- HfV₆Ga₆ in #71: DFT (PBEsol) (remark: doubtful: it relaxed to a cell whose proportions differ from the given one's by over 8%) density of states within about 0.4 eV of the Fermi level 0.843 states/eV per atom
- LaHfCo10 in Pmmm, neutral Co vacancy (site 2 of 5), 24-atom cell: PBEsol+DMFT largest lasting moment of a d shell in the paramagnet 0.928 μB, largest instantaneous moment of a d shell 1.661 μB
- (11-20) TiAuAl surface in #187, 6.5 Å thick layer: rev-vdW-DF2 (remark: doubtful: it includes the strain energy of another functional's geometry) surface energy 1.85 J/m2
- lutetium oxyselenide (Lu₂O₂Se) in #164, (11-20) face, 7.4 Å thick layer: hybrid DFT (HSE06) ionization potential 4.99 eV